At the GGA-PBEsol level, Pt replacing Si in zincblende GeSi (F-43m) (ordered approximant, zero net defect charge) (remark: rough, as its electronic state depends on the k-points) shows a Pt-Ge bond length (4 nearest Ge atoms) of 2.40 angstrom. According to r²SCAN, substitutional Pt in diamond-cubic Ge (Fd-3m) (charge state q = 0) (remark: rough, as its electronic state depends on the k-points) has a shortest Pt–Ge interatomic distance of 2.38 angstrom, a spring constant for stretching between platinum and the closest germanium atom of 9.6 eV/Å², an interatomic distance r between Pt and its 2nd–4th closest Ge atoms of 2.40 angstrom and a bond-stretching force constant between platinum and each of its 2nd to 4th closest germanium atoms of 8.1 eV/Å².